Computed values

| crystal | symmetry | system | theory | remark | ν_res, lowest resonant scattering frequency of phonons, sharp or broad, from phase shifts [THz] |
|---|---|---|---|---|---|
| 3C-SiC | F-43m | Cd atom occupying a C lattice site, +1 charge state with 3 unpaired e⁻ | r²SCAN + T-matrix | not checked against measurements; the defect's scattering is probably a little low; a charged defect's resonance can depend on the cell's size; leaves out scattering by the defect's spin or reorientation | 2.8 |
| ZnInGaO4 | R3m | vacancy on O's site, ordered model, (1 Ga + 3 Zn)-coordinated O site, charge +2 | r²SCAN + T-matrix | not checked against measurements; the defect's scattering is probably a little low; a charged defect's resonance can depend on the cell's size; the real, disordered material conducts heat much less well; a lower structure may have been missed; this charge state may not be the stable one | 2.3 |
| zinc-blende AlP | F-43m | As atom occupying an Al lattice site, charge-neutral | HSE06 (partly with r²SCAN force constants) + T-matrix | not checked against measurements; from a small supercell, whose images affect the defect strongly | 2.5 |
| C | Fd-3m | interstitial Cl, charge +1 | r²SCAN + T-matrix | not checked against measurements | 5.6 |
| MgO | - | B interstitial, net charge +3 e | r²SCAN + T-matrix | not checked against measurements; the defect's scattering is probably a little low; a charged defect's resonance can depend on the cell's size | 4.9 |
| monoclinic HfO2 | P21/c | Sn on Hf's site, charge -2 | HSE06 (partly with r²SCAN force constants) + T-matrix | not checked against measurements; the defect's scattering is probably a little low; a charged defect's resonance can depend on the cell's size; the host's anharmonic force constants fit less well than usual | 6.7 |
| AlN | - | C atom occupying a N lattice site, q = +5, off-site relaxation to a geometry resembling C_i + neighboring vacancy | r²SCAN + T-matrix | not checked against measurements; the defect's scattering is probably a little low; a charged defect's resonance can depend on the cell's size | 5.1 |